Simulation summary

PBEsol gives Cu8Ir [I4/mmm] a density of states within about 0.2 eV of the Fermi level of 0.470 states/eV per atom.